DFT results

With r2SCAN ΔSCF, we obtain for the nearest metal to an H on metal at interstitial H (charge -1) in amorphous In-Ga-Zn-O (In:Ga:Zn = 4:1:1) (remark: not checked against measurements; a learned potential made the glass; some sites include a lasting rearrangement of the glass; most sites probably have a lower form) a Zn 2p XPS BE shift variability between sites where the probed atom is Zn (1 SD, n = 5) of 0.11 eV. With HSE06 ΔSCF on r2SCAN geometries, we obtain for a metal with a share of the trapped electrons at interstitial H (charge -1; with two electrons trapped on metals) in underdense amorphous InGaZnO4 of density 5.53 g/cm³ (remark: not checked against measurements; a learned potential made the glass; most sites may ionize in a larger cell; some sites include a lasting rearrangement of the glass; most sites are probably less stable than at charge +1) a Zn 2p XPS BE shift variability between sites where the probed atom is Zn (1 SD, n = 8) of 0.20 eV. Calculations on a metal with a share of the trapped electrons at an O vacancy holding one H (charge -1; with two electrons trapped on metals) in amorphous In-Ga-Zn-O (In:Ga:Zn = 1:3:6) with LAK ΔSCF on r2SCAN geometries (remark: not checked against measurements; a learned potential made the glass; most sites may ionize in a larger cell; some sites include a lasting rearrangement of the glass; most sites are probably less stable than at charge +1) yield a Zn 2p XPS BE shift variability between sites where the probed atom is Zn (1 SD, n = 9) of 0.33 eV.